DFT results

In4AsN3 (Pm-3m, #221)
functional: DFT (PBEsol)
remark: doubtful: the cell and its end members may not have kept one structure
energy of mixing from InN and InAs in the Fm-3m structure: 396.8 meV/atom